Simulation summary

gas-phase reaction AlH2(C2H5) + H2 → AlH3 + C2H6 / r2SCAN-D4//ωB97X-D3(BJ) (remark: the same calculation in ωB97M-V missed its lab check on activation energies) / Δ‡H at 298 K (singlet PES, referenced to separated reactants) 79.5 kJ mol⁻¹
surface step SiH4* + Cl* → SiH3* + HCl* on the Ni/Si-terminated NiSi(111) surface at a preadsorbed Cl coverage of 6.9 nm⁻², in-plane cell area 1.16 nm² / rev-vdW-DF2 (remark: the surface itself rearranges; DFT didn't follow the whole path) / Si–H distance in the transition state, breaking bond 2.04 Å / transition-state H–Cl distance for the bond being formed 1.54 Å / imaginary frequency of the transition state (magnitude, rigid slab) 660 cm⁻¹ / transition-state net Bader charge of the adsorbate -0.05 e / ZPVE correction to the forward barrier height -0.12 eV
amorphous InGaZnO4 surface with OH at an areal density of 6.9 nm⁻², Ti atom (in C6H15O3Ti; bonded to 3 O, and to 2 O of the surface) of the adsorbed product of the step O-Ti(OiPr)3* + H2O → O-Ti(OH)(OiPr)2* + iPrOH (earlier: Ti(OiPr)4 binds at O-H and loses OiPr as iPrOH), at a coverage of 0.86/nm² / PBEsol ΔSCF on r2SCAN+rVV10 geometries (remark: not checked against measurements; one small patch, and a learned potential made the glass; the surface is metastable, as it has a lower form; the product may have lower forms; less sure for a transition metal in a compound) / core-level Ti 2p3/2 binding-energy shift (relative to Ti bonded to 4 O in gaseous Ti(OiPr)4) -0.16 eV
4H-silicon carbide, substitutional niobium on the silicon site, 4H polytype, charge 0, spin 1/2, on the quasi-cubic site of Si, about C1 symmetry, nucleus: Si with 4 C at 1.85 to 1.89 Å, 3.16 Å from the atom with the most spin / HSE (remark: not fully relaxed; the isotropic part lacks core polarization) / ²⁹Si Fermi contact term -47.9 MHz / ²⁹Si anisotropic HFCC A_aniso (A∥ = A_iso + 2A_aniso) -2.36 MHz
HfO2 (space group Pca21), C on O's site, on the O site with 4 Hf neighbours at a mean 2.18 Å, net spin 0 μB at charge +6 and 1 μB at charge +5, in a metastable form at charge +6 / r²SCAN (remark: it has rearranged away from the named sites; one charge is never the lowest (negative U); an unsure charge correction; a lower structure may be missing; such values missed their lab check) / reorganisation energy λ for q = +6, starting at the q = +5 equilibrium geometry 1.91 eV / HR factor, q = +6, starting at the q = +5 geometry 46 / effective mode energy in charge state +6, one-dimensional +6/+5 configuration coordinate 38 meV / reorganisation energy λ for q = +5, starting at the q = +6 equilibrium geometry 1.93 eV / HR factor, q = +5, starting at the q = +6 geometry 39 / effective mode energy in charge state +5, one-dimensional +6/+5 configuration coordinate 46 meV
O vacancy near the SiO2 interface on the polar faces of 4H-SiC (model 3), 0.6 Å into the amorphous SiO2 from interface 2, the C face, (000-1), of 4H-SiC against SiO2, total charge 0, reaction: Si-C + HF → Si-F + H-C / r2SCAN+rVV10 + transition-state theory with a kT/h prefactor (remark: one path at one site in one model; may include a change elsewhere in the stack; not checked against measurements) / log10(kf/s⁻¹) with zero-point energy correction at 125 °C -16.8 / log10(kf/s⁻¹) with zero-point energy correction at 400 °C -4.4 / log10 of the ZPE-corrected reverse rate constant in s⁻¹ at 125 °C -27.0 / log10 of the ZPE-corrected reverse rate constant in s⁻¹ at 400 °C -10.5
gaseous La(NH2)(NEtMe)2, name: amidobis(ethylmethylamido)lanthanum / binary-encounter-Bethe (BEB) theory on Hartree-Fock orbitals with an ωB97M-V threshold (remark: not checked against measurements) / total electron-impact ionization cross section at the peak 29.3 Å² / electron energy at the peak of the ionisation cross section 74 eV
wurtzite indium nitride (space group P63mc, hexagonal), substitutional boron on the indium site, +1 charge state, spin 1/2, B relaxed off-center / r²SCAN / on-site force constant of B along the softest direction 15.6 eV/Å² / on-site force constant of B along the intermediate principal axis 22.0 eV/Å² / on-site spring constant k_max of boron in the direction of greatest stiffness 22.3 eV/Å²